DFT results

hafnium oxide (space group #29), (100)-oriented surface, polar orthorhombic structure, axes b < c < a, 15.7 Å slab, relaxed in the 1×1 cell, cut between atomic planes 0.17 Å apart, with O outermost on both sides, for the Hf atom 1.11 Å below the outermost atom | r2SCAN (remark: may depend on the slab's thickness; not fully relaxed) | out-of-plane displacement Δz from the bulk site (positive outward): 0.13 Å | lateral atomic relaxation from the bulk-truncated position: 0.07 Å | Bader charge: 2.60 e | minimum Hf-O distance: 1.998 Å
VC (space group Fm-3m), (110) surface, 16.1 Å slab, relaxed in the 1×1 cell, cut between atomic planes 1.47 Å apart, with V and C outermost on both sides, for the outermost C atom | r2SCAN (remark: r2SCAN probably overstates the clean faces' magnetism; the slab has begun to turn into another phase) | out-of-plane displacement Δz from the bulk site (positive outward): 0.04 Å | lateral atomic relaxation from the bulk-truncated position: 0.00 Å | Bader charge: -1.36 e | minimum C-V distance: 2.059 Å
iron monoaluminide (space group #221), (211)-oriented surface, 16.2 Å slab, relaxed in the 1×1 cell, a cut that shares one atomic plane's atoms between the two sides, with Al outermost on one side and Fe on the other, on the side cut with Al outermost, for the Al atom 1.00 Å below the outermost atom | r2SCAN (remark: a lower, probably false magnetic state was set aside) | out-of-plane displacement Δz from the bulk site (positive outward): 0.10 Å | lateral atomic relaxation from the bulk-truncated position: 0.23 Å | Bader charge: 1.40 e | minimum Al-Fe distance: 2.456 Å
tungsten (space group #229), kink in the [1̄11]-oriented step on the (211) surface, unreconstructed, from the vicinal (15 7 10) surface with kinks 8.2 Å apart and terraces 11.7 Å wide, mean over the W atoms with 12 neighbours within 3.28 Å | PBEsol | displacement Δz from the ideal bulk site along the outward normal of the vicinal surface: 0.03 Å | average bond length change relative to bulk: -0.8 % | occupied d-band center relative to the Fermi level: -2.69 eV
titanium monosilicide (space group #62), (010)-oriented surface, FeB-type structure, axes b < c < a, 18.2 Å slab, relaxed in the 1×1 cell, cut between atomic planes 1.82 Å apart, with Ti and Si outermost on both sides, for the Ti atom 0.27 Å below the outermost atom | r2SCAN | out-of-plane displacement Δz from the bulk site (positive outward): -0.18 Å | lateral atomic relaxation from the bulk-truncated position: 0.08 Å | Bader charge: 1.20 e | minimum Ti-Si distance: 2.498 Å
ruthenium aluminide (space group #221), kink in the [11̄1]-oriented step on the (110) surface, unreconstructed, from the vicinal (6 5 -2) surface with kinks 8.6 Å apart and terraces 8.0 Å wide, the sort of kink that has 0.5 fewer Al atoms than the crystal and its terraces would have, for the Al atom with 9 neighbours within 3.09 Å | PBEsol | displacement Δz from the ideal bulk site along the outward normal of the vicinal surface: 0.05 Å | average bond length change relative to bulk: -0.3 %
palladium silicide (space group #189), (101̄0)-oriented surface, Fe2P-type structure, 16.8 Å slab, relaxed in the 1×1 cell, cut between atomic planes 1.49 Å apart, with Pd and Si outermost on one side and Pd on the other, on the side cut with Pd outermost, for the Si atom 0.15 Å below the outermost atom | r2SCAN (remark: may depend on the slab's thickness; the slab may have begun to change phase, so it may depend on the thickness) | out-of-plane displacement Δz from the bulk site (positive outward): -0.08 Å | lateral atomic relaxation from the bulk-truncated position: 0.19 Å | Bader charge: 0.82 e | minimum Si-Pd distance: 2.4 Å
iridium (space group #225), kink in the [11̄0]-oriented step on the (110) surface, unreconstructed, from the vicinal (10 11 -2) surface with kinks 10.8 Å apart and terraces 10.1 Å wide, mean over the Ir atoms with 9 neighbours within 3.25 Å | PBEsol | displacement Δz from the ideal bulk site along the outward normal of the vicinal surface: -0.06 Å | average bond length change relative to bulk: -1.5 % | occupied d-band center relative to the Fermi level: -3.35 eV